Calculated properties

1. AlY4Se3(100) surface [Pm-3m, no. 221]: r2SCAN adsorption energy of the undissociated N2 molecule with the r²SCAN meta-GGA -1.82 eV
2. Ra4Ge2O(010) surface [P21/m, no. 11]: r2SCAN adsorption energy of the undissociated N2 molecule with the r²SCAN meta-GGA -0.64 eV
3. Ta3B2(201) surface [P4/mbm, no. 127]: r2SCAN adsorption energy of the undissociated N2 molecule with the r²SCAN meta-GGA -1.53 eV
4. IrBa6O2(001) surface [C2/m, no. 12]: r2SCAN adsorption energy of the undissociated N2 molecule with the r²SCAN meta-GGA -0.61 eV
5. Th2Zn17 [R-3m], (0001) surface: r2SCAN adsorption energy of the undissociated N2 molecule with the r²SCAN meta-GGA -0.87 eV
6. Co3Fe5(110) surface [Im-3m, no. 229]: r2SCAN adsorption energy of the undissociated N2 molecule with the r²SCAN meta-GGA -0.66 eV
7. Ru5Ir4 [I4/mmm], (301) surface: r2SCAN adsorption energy of the undissociated N2 molecule with the r²SCAN meta-GGA -0.66 eV
8. AlSrAs(101) surface [Pnma, no. 62]: r2SCAN adsorption energy of the undissociated N2 molecule with the r²SCAN meta-GGA -0.22 eV
9. rocksalt strontium oxide(100) surface [Fm-3m, no. 225]: r2SCAN adsorption energy of the undissociated N2 molecule with the r²SCAN meta-GGA -0.10 eV
10. InSr3O(100) surface [Pm-3m, no. 221]: r2SCAN adsorption energy of the undissociated N2 molecule with the r²SCAN meta-GGA -1.02 eV
11. dihafnium nitride (Hf2N) [P42/mnm, no. 136], (111)-oriented surface: r2SCAN adsorption energy of the undissociated N2 molecule with the r²SCAN meta-GGA -3.38 eV
12. Eu2In3Al [P3m1], (0001) surface: r2SCAN adsorption energy of the undissociated N2 molecule with the r²SCAN meta-GGA -0.72 eV
13. In2Eu(0001) surface [P63/mmc, no. 194]: r2SCAN adsorption energy of the undissociated N2 molecule with the r²SCAN meta-GGA -0.59 eV
14. RhMoP(210) surface [Pnma, no. 62]: r2SCAN adsorption energy of the undissociated N2 molecule with the r²SCAN meta-GGA -0.86 eV
15. Mn2FeAl3 [P4/mmm], (103) surface: r2SCAN adsorption energy of the undissociated N2 molecule with the r²SCAN meta-GGA -0.24 eV
16. La3MgO [Pm-3m], (100) surface: r2SCAN adsorption energy of the undissociated N2 molecule with the r²SCAN meta-GGA -3.29 eV
17. Zr4LiTe8(001) surface [C2/m, no. 12]: r2SCAN adsorption energy of the undissociated N2 molecule with the r²SCAN meta-GGA -0.26 eV
18. CdCuBa2(0001) surface [P63/mmc, no. 194]: r2SCAN adsorption energy of the undissociated N2 molecule with the r²SCAN meta-GGA -0.48 eV
19. TaSc4N5(001) surface [I4/m, no. 87]: r2SCAN adsorption energy of the undissociated N2 molecule with the r²SCAN meta-GGA -0.39 eV
20. CaPd4Si2 [P42/mnm], (211) surface: r2SCAN adsorption energy of the undissociated N2 molecule with the r²SCAN meta-GGA -0.27 eV
21. La3ZnO [Imma], (101) surface: r2SCAN adsorption energy of the undissociated N2 molecule with the r²SCAN meta-GGA -2.55 eV
22. MoHfSi(101) surface [Pnma, no. 62]: r2SCAN adsorption energy of the undissociated N2 molecule with the r²SCAN meta-GGA -2.19 eV
23. SrMgSn [Pnma], (101) surface: r2SCAN adsorption energy of the undissociated N2 molecule with the r²SCAN meta-GGA -0.28 eV
24. GaTa2C MAX phase(0001) surface [P63/mmc, no. 194]: r2SCAN adsorption energy of the undissociated N2 molecule with the r²SCAN meta-GGA -2.00 eV